compound & symmetry & theory & frequency of the lowest Γ-point optical mode (negative values denote imaginary frequencies) [cm⁻¹] \\
\hline
Ni$_{5}$MgAs & P4/mmm & PET-OMat-S (machine-learned potential) & 122.3 \\